DFT results

[HSE06 hybrid DFT] aluminium nitride, calcium–hafnium complex (CaAl–HfAl), charge +1, spin 1/2, about C1 symmetry, nucleus: N with 4 Al at 1.85 to 1.90 Å, 2.78 Å from the atom with the most spin: isotropic ¹⁴N hyperfine coupling a = 3.44 MHz, axial ¹⁴N hyperfine coupling b (A∥ = a + 2b) = 3.08 MHz, quadrupole coupling eQVzz/h of ¹⁴N = 0.11 MHz, field-gradient asymmetry η = 0.72, net spin on the atom (in its Voronoi cell) = 0.053 electrons, net s spin on the atom (in its PAW sphere) = 0.002 electrons
[r2SCAN on HSE06 geometries] boron nitride in F-43m, carbon–silicon complex (CN–SiB), charge +1, spin 1/2, about C3v symmetry, nucleus: N with 4 B at 1.56 Å, 4.24 Å from the atom with the most spin, mean of 3 alike (remark: probably depends on the cell's size; in a test radical the isotropic part was over 25% off the all-electron value): isotropic ¹⁴N hyperfine coupling a = 1.17 MHz, axial ¹⁴N hyperfine coupling b (A∥ = a + 2b) = 1.06 MHz
[HSE06 hybrid DFT] gallium mononitride, arsenic–calcium complex (AsN–CaGa), charge +2, spin 1/2, about C1 symmetry, nucleus: N with 3 Ga at 1.89 to 1.94 Å and 1 Ca at 2.17 Å, 3.13 Å from the atom with the most spin: isotropic ¹⁴N hyperfine coupling a = 8.90 MHz, axial ¹⁴N hyperfine coupling b (A∥ = a + 2b) = 4.24 MHz, quadrupole coupling eQVzz/h of ¹⁴N = -2.41 MHz, field-gradient asymmetry η = 0.15, net spin on the atom (in its Voronoi cell) = 0.081 electrons, net s spin on the atom (in its PAW sphere) = 0.004 electrons
[HSE06 hybrid DFT] beta-trisilicon tetranitride in P63/m, interstitial rhodium (Rh_i), charge 0, spin 1/2, about C1 symmetry, nucleus: N with 3 Si at 1.74 to 1.76 Å and 1 Rh at 2.43 Å, 2.43 Å from the atom with the most spin: isotropic ¹⁴N hyperfine coupling a = 3.08 MHz, axial ¹⁴N hyperfine coupling b (A∥ = a + 2b) = 1.12 MHz, quadrupole coupling eQVzz/h of ¹⁴N = -1.59 MHz, field-gradient asymmetry η = 0.15, net spin on the atom (in its Voronoi cell) = 0.014 electrons, net s spin on the atom (in its PAW sphere) = 0.001 electrons